At the DFT (r2SCAN) level, Ba2MgAg3As4 in P-4m2 shows an electrons per atom (filled shells, As 4p) of 4.3 and a band centre from the Fermi level (filled shells, As 4p) of -2.65 eV.

According to DFT (r2SCAN), SrPd in Pnma has an electrons per atom (filled shells, Pd 4d) of 9.7 and a band centre from the Fermi level (filled shells, Pd 4d) of -2.33 eV.

According to DFT (r2SCAN), CeBiPuO2 in I4mm, #107 has an electrons per atom (filled shells, Bi 6p) of 3.5, a band centre from the Fermi level (filled shells, Bi 6p) of -1.89 eV, an electrons per atom (filled shells, Pu 6d) of 1.6, a band centre from the Fermi level (filled shells, Pu 6d) of -4.36 eV, an electrons per atom (filled shells, Pu 5f) of 5.2 and a band centre from the Fermi level (filled shells, Pu 5f) of -1.14 eV.

According to r²SCAN+rVV10, MgInSn2Se5 in Cmc2_1, #36 has an electrons per atom (filled shells, Se 4p) of 4.6 and a band centre from the Fermi level (filled shells, Se 4p) of -2.45 eV.

According to DFT (r2SCAN), TiNb2Mo6 in P-1, #2 has an electrons per atom (filled shells, Ti 3d) of 2.8, a band centre from the Fermi level (filled shells, Ti 3d) of -1.59 eV, an electrons per atom (filled shells, Nb 4d) of 4.2, a band centre from the Fermi level (filled shells, Nb 4d) of -2.21 eV, an electrons per atom (filled shells, Mo 4d) of 5.2 and a band centre from the Fermi level (filled shells, Mo 4d) of -2.37 eV.

At the DFT (r2SCAN) level, Th5AsS4 in Immm shows an electrons per atom (filled shells, Th 6d) of 2.7, an electrons per atom (filled shells, Th 5f) of 0.6, a band centre from the Fermi level (filled shells, Th 5f) of -1.98 eV, an electrons per atom (filled shells, As 4s) of 1.3, a band centre from the Fermi level (filled shells, As 4s) of -11.20 eV and an electrons per atom (filled shells, As 4p) of 3.5.

At the DFT (r2SCAN) level, CaSn3(P2O7)2 in P2_1/c, #14 shows an electrons per atom (filled shells, O 2p) of 5.0 and a band centre from the valence band top (filled shells, O 2p) of -4.27 eV.

At the DFT (r2SCAN) level, CmZnSbO in P4/nmm shows an electrons per atom (filled shells, Sb 5s) of 1.7, a band centre from the valence band top (filled shells, Sb 5s) of -9.66 eV, an electrons per atom (filled shells, Sb 5p) of 4.3, a band centre from the valence band top (filled shells, Sb 5p) of -2.88 eV, an electrons per atom (filled shells, O 2p) of 4.8 and a band centre from the valence band top (filled shells, O 2p) of -4.94 eV.